Simulation summary

- rhombohedral Rb₂AgSc₃F₁₂ (R-3m, no. 166): r2SCAN + SOC SOC-induced valence-band spin splitting 0.00 meV, valence-band spin-splitting strength αv 0.00 eV Å, conduction-band spin splitting 0.00 meV, spin-splitting strength α in the conduction band 0.00 eV Å